First-principles data

formula; space group; system; theory; result
MnFe2Ni8 intermetallic; C2/m; under uniaxial strain of +1.2% in the [100] direction; PBEsol; "mean density of states in a window of roughly ±0.4 eV centred on EF 1.121 states/eV per atom; DOS spin polarization near EF -33.22 %; largest atomic spin magnetic moment 3.122 Bohr magnetons; E_strain 1.189 meV per atom; σ (uniaxial, tension positive) 2.834 GPa"
Bi2Sb2SeTe5; Cm; +1.5% shear strain between [100] and [010]; r²SCAN+D3(BJ); "average nearest-neighbor distance ⟨dNN⟩ 3.015 Å; shortest Te–neighbor distance in the first coordination shell 2.983 Å; longest Te bond length in the first coordination shell 3.234 Å"
magnesium copper selenide (Mg4CuSe5); Immm; -; r2SCAN; volume 19.7 Å^3/atom
Zr4SnSe10; C2/m; -; r²SCAN+D3(BJ); volume 25.8 Å^3/atom